Computed values

When ZrFeH (Pmma) is calculated with r2SCAN+rVV10, the spin polarisation near the Fermi level is 9.48 % and the largest spin moment on one atom is 1.599 μB.
When F substituting for O (next to 1 Fe and 1 Mn) in Sr3MnFeO7 (I4mm) (1 in 28) is calculated with r2SCAN meta-GGA (remark: doubtful), the spin polarisation near the Fermi level is 45.69 % and the net spin moment of the cell is 28.38 μB.
When the (110) facet of B1 NpTe (10.8 Å slab) is calculated with DFT (PBEsol), the spin polarisation near the Fermi level is 93.35 % and the largest spin moment on one atom is 4.053 μB.
When Cr incorporated on the W sublattice (Cr_W) in Hf2Ta2WC5 (R-3m) (site fraction 1/4) is calculated with r2SCAN meta-GGA, the spin polarisation near the Fermi level is 7.86 %.
When Ru substituting for Cu in L12 PdCu3 (Pm-3m) (1 in 24) is calculated with r2SCAN meta-GGA, the spin polarisation near the Fermi level is -9.43 %.
We ran r2SCAN+rVV10 on Co2Te2ClBr (Pmm2) and found that its spin polarisation near the Fermi level is -5.80 % and its largest spin moment on one atom is 0.310 μB.
We ran r2SCAN meta-GGA on Mn13Fe3 (Amm2) (remark: doubtful) and found that its spin polarisation near the Fermi level is -32.49 % and its largest spin moment on one atom is 3.932 μB.
When Mg substituting for V (site 1 of 3) in TiV3O6 (R3m) (1 in 9) is calculated with r2SCAN meta-GGA (remark: doubtful), the spin polarisation near the Fermi level is -0.76 %, the net spin moment of the cell is 4.173 μB and the largest spin moment on one atom is 1.435 μB.
We ran DFT (PBEsol) on Ni5Pt3Pd6Al2 (C2) and found that its spin polarisation near the Fermi level is -27.45 % and its largest spin moment on one atom is 0.665 μB.
When the (100) surface of YMnNiGe2 (I-4m2) (6.0 Å film) is calculated with r2SCAN meta-GGA (remark: doubtful), the spin polarisation near the Fermi level is -9.00 %.
We ran r2SCAN+rVV10 on Al substituting for Fe in cubic perovskite SrFeO3 (Pm-3m) (1 in 8) (remark: doubtful) and found that its spin polarisation near the Fermi level is 14.68 %.
We ran DFT-LDA on the (101) facet of IrNi4 (I4/m) (9.0 Å slab) (remark: doubtful: the smearing may have much effect on the result) and found that its spin polarisation near the Fermi level is -8.77 % and its largest spin moment on one atom is 0.260 μB.
We ran HSE03 on a (001) film of CoNi2 (about 10 Å thick) (remark: doubtful) and found that its spin polarisation near the Fermi level is -52.36 %.
We ran HSE06 hybrid DFT on a thin (100)-oriented layer of Ti2In5 (~10 Å thick, outermost In replaced by Zn) and found that its spin polarisation near the Fermi level is -26.32 % and its largest spin moment on one atom is 1.477 μB.
We ran HSE06 hybrid DFT on Sn incorporated on the Ti sublattice (Sn_Ti) (site 1 of 2) in HfTi2VN4 (P4mm) (site fraction 1/8) and found that its spin polarisation near the Fermi level is -1.31 %, its net spin moment of the cell is 7.628 μB and its largest spin moment on one atom is 1.831 μB.
We ran r2SCAN+rVV10 on W substituting for V (site 1 of 2) in TiTaV2O6 (R3) (1 in 8) and found that its spin polarisation near the Fermi level is -21.96 %, its net spin moment of the cell is 19 μB and its largest spin moment on one atom is 2.140 μB.